Computed values

When the reaction Rh(EtCp)(cod)* → Rh(cyclo[CH2CH2CHCHCH2CHCHCH])(EtCp)* + H* on Rh(211) precovered with 7.9 NH per nm² (1.78 nm² cell, cod: 1,5-cyclooctadiene) is calculated with RPBE//rev-vdW-DF2 (remark: the reactant is unbound in this method, so this means little), the barrier height from the adsorbed reactant to the transition state is 1.45 eV. When the surface reaction HCOOH* → HCOO* + H* over Ru(0001) at a Me-amd coverage of 3.1 per nm² (1.59 nm² cell, Me-amd: N,N'-dimethylacetamidinate) is calculated with optB88-vdW//rev-vdW-DF2 (remark: the same calculation in rev-vdW-DF2 missed its lab check on clean surfaces' barriers), the barrier height from the adsorbed reactant to the transition state is 0.15 eV and the reverse activation barrier from the separately adsorbed products is 1.10 eV.